Simulation summary

formula & symmetry & case & functional & remark & result \\
\hline
V$_{2}$Mo$_{3}$Cr$_{4}$(10$\bar{1}$0) slab & #164 & 10.9 Å slab & HSE & - & near-Fermi-level density of states (DOS, window half-width ≈ 0.2 eV) 0.422 states/eV per atom \\
MgHfPt$_{2}$Sb$_{2}$(1 1 0) slab & #122 & 4.5 Å slab & GGA-PBEsol & - & CBM depth below vacuum 4.03 eV \\
RaTe & Fm-3m & (001) surface, 10.7 Å film & N12-SX & doubtful: it includes the strain energy of another functional's geometry & surface energy per unit area 0.24 J/m^2 \\
MoRh$_{2}$Al(1 1 0) slab & #123 & 6.0 Å slab & vdW-DF-cx & - & near-Fermi-level density of states (DOS, window half-width ≈ 0.2 eV) 0.941 states/eV per atom \\
SnGeO$_{3}$ & #148 & - & r²SCAN & - & calculated direct gap E$_{g}$,dir 3.384 eV \\
Ta$_{4}$B$_{7}$P & #25 & intermediate defect pair & r²SCAN & - & shortest P–P distance 3.129 Å \\
VNi6Ge6 & P6/mmm & - & LDA & - & near-Fermi-level density of states (DOS, window half-width ≈ 0.4 eV) 0.582 states/eV per atom; spin polarisation near the Fermi level -8.52 %; highest spin moment of any atom 1.944 μ_B \\
CrHfCN & #156 & neutral antisite Hf on the Cr sublattice (site 1 of 3), 48-atom supercell & MS-PBEl & - & near-Fermi-level density of states (DOS, window half-width ≈ 0.4 eV) 0.196 states/eV per atom; spin polarisation near the Fermi level 25.22 %; cell spin magnetic moment 29.47 μ_B; highest spin moment of any atom 2.716 μ_B \\